Simulation summary

r2SCAN ΔSCF gives a metal with a share of the trapped electrons at an O vacancy holding one H (charge -1; with two electrons trapped on metals) in amorphous phase of In-Ga-Zn-O with 2:3:1 cation stoichiometry (remark: not checked against measurements; a learned potential made the glass; without the cell's charged background, about 0.2 eV higher per unit of positive charge; some sites may ionize in a larger cell; some sites aren't minima in HSE06; some sites include a lasting rearrangement of the glass; most sites are probably less stable than at charge +1) an average Ga 2p chemical shift at 24 gallium sites from the mean gallium binding energy in the defect-free film of -0.56 eV, a minimum Ga 2p core-level binding-energy shift over 24 Ga sites (relative to the Ga mean in the defect-free film) of -0.98 eV, a Ga 2p core-level shift (CLS) from the mean Ga 2p BE of the defect-free film, maximum across the 24 sites that are Ga of 0.02 eV, an average In 3d chemical shift at 26 indium sites from the mean indium binding energy in the defect-free film of -0.42 eV, a minimum In 3d core-level binding-energy shift over 26 In sites (relative to the In mean in the defect-free film) of -0.74 eV and an In 3d core-level shift (CLS) from the mean In 3d BE of the defect-free film, maximum across the 26 sites that are In of 0.21 eV. DFT-r2SCAN gives an In atom (bonded to 5 O; 3.62 Å from the defect) at interstitial H (charge +1; as a hydroxyl; nearest metals Ga at 2.4 Å, In at 2.6 Å, In at 2.7 Å, In at 2.8 Å and In at 3.1 Å) in amorphous oxide of In and Ga in the atomic ratio 3:1 (remark: such values missed their lab check, which had only other elements; a learned potential made the glass) a C_Q (e²qQ/h) of ¹¹⁵In of 302 MHz and a quadrupole asymmetry parameter η of 0.60. DD-r2SCAN gives a magnesium-on-aluminum substitution complexed with a zinc-on-aluminum substitution in alpha-Al2O3 (lowest-energy structure taken separately for each charge) (remark: its two charges lie on unlike sites or axes; not checked against measurements) an acceptor ionization energy (0/-1) of 1.83 eV, a rate of change with pressure of ET − EV for the (0/-1) level of -4 meV/GPa and a pressure derivative of the (0/-1) level depth below the conduction-band minimum of 55 meV/GPa. r2SCAN + Landauer transport gives the bcc Mo(001)/O/bcc Mo(001) junction with 45.3 O atoms per nm² (from bottom to top, no twist between close-packed directions) (remark: this method missed its lab check on sharp joins of pure metals; an idealized interface; a lower electronic state may exist; a lower structure may exist) an area-normalized resistance of 14.2 fΩ m², a mean reflection coefficient for electrons of 94.6 % and a Landauer–Büttiker conductance per unit area of 0.06680 ×10¹⁵ S/m².